Calculated properties

formula  system  theory  remark  reaction energy (from the free gas and the empty glass, negative if favourable) [eV]
amorphous-phase Hf2Si2O5N2  reaction Si-O + H2O → Si-OH + H-O of one molecule with one Si-O bond, mean over 3 typical bonds  r2SCAN+rVV10  this method missed its lab check on reaction energies; a learned potential made the glass; the search is unsure in glasses with a metal; at some sites the attacked bond doesn't fully break  0.44